Computed values

## bare (100) face of TiN, reaction Mo(cht)(CO)3 → C10H7MoO3* + H* (by C-H scission, on the surface's metal atoms; Mo(cht)(CO)3 = tricarbonyl(cycloheptatriene)molybdenum) at a full inhibitor layer of ethanol (bound by EtOH → C2H5O* + ½ H2; 6.7 per nm²), 1.78 nm² cell
rev-vdW-DF2//r²SCAN+rVV10 results
remark: not checked against measurements; from a constrained structure, not a true saddle; other bonds change too
transition-state energy (relative to the separated reactants): 2.98 eV
shift of the transition-state energy by the inhibitor (inhibited less uninhibited surface, each at its best site): 3.14 eV

## amorphous SiO2 film surface with an areal OH density of 4.1/nm², reaction O-H* + Y(MeCp)3 → O-Y(MeCp)2* + MeCpH (Y(MeCp)3 = tris(methylcyclopentadienyl)yttrium) at a full inhibitor layer of (dimethylamino)trimethylsilane (bound by SiMe3(NMe2) + H* → SiC3H9* + C2H7N; 2.8 per nm²), less one molecule per cell,, 1.45 nm² cell
rev-vdW-DF2//r²SCAN+rVV10 results
remark: not checked against measurements; one patch of a glass that a learned potential made; the slab has a lower form
transition-state energy (relative to the separated reactants): 0.12 eV
activation barrier (from the adsorbed state): 0.98 eV
shift of the transition-state energy by the inhibitor (inhibited less uninhibited surface, each at its best site): 0.86 eV
reaction energy (from the separated reactants to the adsorbed products): -0.62 eV
reaction energy (from the separated reactants to the separated products): -0.52 eV

## bare copper(100), reaction HfCp(NMe2)3 → C11H22HfN3* + H* (by C-H scission; HfCp(NMe2)3 = (cyclopentadienyl)tris(dimethylamido)hafnium), 1.01 nm² cell
RPBE//r²SCAN+rVV10 results
remark: r2SCAN+rVV10 missed its lab check on barriers; crowded by its periodic images
transition-state energy (relative to the separated reactants): 3.13 eV

## amorphous HfO2 film surface with an areal OH density of 6.7/nm², reaction [C2H5O]* + Hf(NEtMe)4 → NEtMe* + [C2H5O]Hf(NEtMe)3 (Hf(NEtMe)4 = tetrakis(ethylmethylamido)hafnium) at a full inhibitor layer of ethanol (bound by EtOH + OH* → C2H5O* + H2O; 5.9 per nm²), less one molecule per cell,, 1.19 nm² cell
rev-vdW-DF2//r²SCAN+rVV10 results
remark: not checked against measurements; from a constrained structure, not a true saddle; one patch of a glass that a learned potential made
transition-state energy (relative to the separated reactants): 1.31 eV

## O-MoOF3* product of O-H* + MoOF4 → O-MoOF3* + HF on hydroxylated monoclinic ZrO2(-111) with 4.5 bridging OH/nm², reaction MoOF3* + H2 → MoHF3(OH)*, 1.33 nm² cell
optB88-vdW//r²SCAN+rVV10 results
remark: not checked against measurements
transition-state energy (relative to the separated reactants): 1.40 eV
reaction energy (from the separated reactants to the adsorbed products): 0.26 eV

## bare tungsten(110), reaction [C6H5N]H* + Hf(NMe2)4 → [C6H5N]Hf(NMe2)3* + HNMe2 (Hf(NMe2)4 = tetrakis(dimethylamido)hafnium) at a full inhibitor layer of aniline (bound by aniline → C6H6N* + ½ H2; 2.7 per nm²), 1.48 nm² cell
optB88-vdW//r²SCAN+rVV10 results
remark: not checked against measurements
transition-state energy (relative to the separated reactants): -0.01 eV
activation barrier (from the adsorbed state): 1.11 eV
reaction energy (from the separated reactants to the adsorbed products): -0.99 eV
reaction energy (from the separated reactants to the separated products): -0.63 eV

## bare Ru(0001), reaction HfCp2Me2 → C12H15Hf* + H* (by C-H scission; HfCp2Me2 = bis(cyclopentadienyl)dimethylhafnium) at a full inhibitor layer of trimethoxy(propyl)silane (bound by Si(nPr)(OMe)3 → SiC6H15O3* + ½ H2; 1.9 per nm²), 1.57 nm² cell
r²SCAN+rVV10 results
remark: not checked against measurements; an unconfirmed saddle; the inhibitors move aside, over an unknown barrier
transition-state energy (relative to the separated reactants): 0.44 eV
activation barrier (from the adsorbed state): 1.13 eV
shift of the transition-state energy by the inhibitor (inhibited less uninhibited surface, each at its best site): 1.83 eV

## amorphous MoO3 with 4.1 OH per nm² (a model of molybdenum's native oxide), reaction O-H* + Ru(EtCp)2 → O-Ru(EtCp)* + EtCpH (Ru(EtCp)2 = bis(ethylcyclopentadienyl)ruthenium) at a full inhibitor layer of aniline (bound by aniline + OH* → C6H6N* + H2O; 2.7 per nm²), less one molecule per cell,, 1.46 nm² cell
optB88-vdW//r²SCAN+rVV10 results
remark: not checked against measurements; an unconfirmed saddle; one patch of a glass that a learned potential made
transition-state energy (relative to the separated reactants): -0.87 eV
activation barrier (from the adsorbed state): 0.38 eV
shift of the transition-state energy by the inhibitor (inhibited less uninhibited surface, each at its best site): -0.51 eV

## amorphous Al2O3 film surface with an areal OH density of 7.2/nm², reaction [C6H6N]* + WOCl4 → Cl* + [C6H6N]WOCl3 at a full inhibitor layer of aniline (bound by aniline + OH* → C6H6N* + H2O; 4.5 per nm²), less one molecule per cell,, 1.11 nm² cell
r²SCAN+rVV10 results
remark: not checked against measurements; from a constrained structure, not a true saddle; one patch of a glass that a learned potential made; the slab has a lower form
transition-state energy (relative to the separated reactants): 0.24 eV
activation barrier (from the adsorbed state): 0.99 eV

## bare cobalt(0001), reaction [C4H7O]* + Ru(tmm)(CO)3 → [C4H7O]Ru(tmm)(CO)2* + CO (Ru(tmm)(CO)3 = tricarbonyl(trimethylenemethane)ruthenium) at a full inhibitor layer of butanal (bound by butanal → C4H7O* + ½ H2; 6.1 per nm²), 1.47 nm² cell
rev-vdW-DF2//r²SCAN+rVV10 results
remark: not checked against measurements; from a constrained structure, not a true saddle
transition-state energy (relative to the separated reactants): 6.22 eV
activation barrier (from the adsorbed state): 6.54 eV